First-principles data

[DFT (LDA)] GaBAs₂ in No. 115, -1.2% [110] uniaxial strain: E_strained − E_unstrained = 1.042 meV atom⁻¹, uniaxial stress σ (positive in tension) = -1.471 GPa
[DFT-PBE] 3C-SiC, +2% strain along the [110] axis, no transverse cell relaxation: electron effective mass m* = 0.30 m₀ [experimental value: unstrained SiC (zincblende, F-43m): electron mass 0.31 m_e]
[DFT-PBE] B1 LaS, biaxial ε_∥ = -2.4%, (001) plane: electronic density of states near the Fermi level (within about 0.2 eV) = 0.554 states/eV per atom, Fermi velocity averaged over the Fermi surface = 7.033 10⁵ m/s, direction-averaged Drude plasma frequency = 5.864 eV, ab-plane unscreened plasma frequency = 5.957 eV, intraband plasma frequency ω_p (E ∥ c) = 5.673 eV, directionally averaged resistivity–mean free path product = 11.07 10⁻¹⁶ Ω m²
[DFT-r2SCAN] wurtzite AlN in P63mc: direction-averaged hole mass m_h (harmonic mean) = 0.684 m₀